DFT results

Fe$_2$Ni$_5$Pd$_5$ (Pmmm), (1,1) superlattice by PET-OMat-S (machine-learned potential) -> Voigt–Reuss–Hill shear modulus 74.32 GPa, Young's modulus E in the Hill approximation 190.6 GPa, ν$_H$ 0.282, v$_L$ (polycrystal) 4.948 km s⁻¹, S-wave velocity of the polycrystalline material 2.725 km s⁻¹, Debye temperature from elastic constants 385.0 K
NbW$_2$Al (P4/mmm) by PET-MAD-S 1.6 (machine-learned potential) -> Voigt–Reuss–Hill shear modulus 85.18 GPa, Young's modulus E in the Hill approximation 226.4 GPa, stiffness matrix element C11 380.6 GPa, stiffness matrix element C12 140.7 GPa, stiffness matrix element C13 157.1 GPa, stiffness matrix element C33 317.1 GPa
LiMgYAg (F$\bar{4}$3m), (1,1) superlattice by PET-OMAD-S (machine-learned potential) -> Voigt–Reuss–Hill shear modulus 5.39 GPa, Young's modulus E in the Hill approximation 15.52 GPa, stiffness matrix element C11 45.27 GPa, stiffness matrix element C12 42.19 GPa, stiffness matrix element C44 11.59 GPa, max. Γ phonon freq. (computed cell) 294.3 1/cm
BaSrO$_2$ (P$\bar{6}$m2), (1,1) superlattice by HSE -> Voigt–Reuss–Hill shear modulus 37.20 GPa, Young's modulus E in the Hill approximation 96.75 GPa, ν$_H$ 0.300, v$_L$ (polycrystal) 4.768 km s⁻¹, S-wave velocity of the polycrystalline material 2.547 km s⁻¹, Debye temperature from elastic constants 319.7 K
NaLiTiCrSe4 (P2/m), 1 + 1 superlattice by MACE-MPA-0 (machine-learned potential) -> Voigt–Reuss–Hill shear modulus 26.69 GPa, Young's modulus E in the Hill approximation 67.42 GPa, max. Γ phonon freq. (computed cell) 250.0 1/cm, ν$_H$ 0.263, v$_L$ (polycrystal) 4.258 km s⁻¹, S-wave velocity of the polycrystalline material 2.414 km s⁻¹
Fe$_2$Pd$_4$CuAg (P4/mmm), (1,1) superlattice by EAM (force field) -> Voigt–Reuss–Hill shear modulus 45.44 GPa, Young's modulus E in the Hill approximation 124.5 GPa, stiffness matrix element C11 241.5 GPa, stiffness matrix element C12 103.9 GPa, stiffness matrix element C13 145.3 GPa, stiffness matrix element C33 170.9 GPa
BaPd2Ga (R-3m) by SevenNet-0 (machine-learned potential) -> Voigt–Reuss–Hill shear modulus 19.37 GPa, Young's modulus E in the Hill approximation 52.22 GPa, stiffness matrix element C11 95.33 GPa, stiffness matrix element C12 55.03 GPa, stiffness matrix element C13 35.29 GPa, stiffness matrix element C33 80.48 GPa
TaNbV$_4$ (F$\bar{4}$3m) by SevenNet-l3i5 (machine-learned potential) -> Voigt–Reuss–Hill shear modulus 31.93 GPa, Young's modulus E in the Hill approximation 90.91 GPa, stiffness matrix element C11 232.3 GPa, stiffness matrix element C12 182.1 GPa, stiffness matrix element C44 37.48 GPa, max. Γ phonon freq. (computed cell) 305.8 1/cm